First-principles data

- AlIn2As3 (space group #119), neutral missing As atom (next to 2 Al and 2 In), 30-atom cell, from the pure elements: PBE+D3(BJ) (remark: doubtful: it includes the strain energy of another functional's geometry) energy of formation 3.2 eV
- Ge4SSe2Te (space group Pm), neutral Te vacancy, 32-atom cell, from the pure elements: r2SCAN+rVV10 (remark: doubtful: it includes the strain energy of another functional's geometry) energy of formation 1.9 eV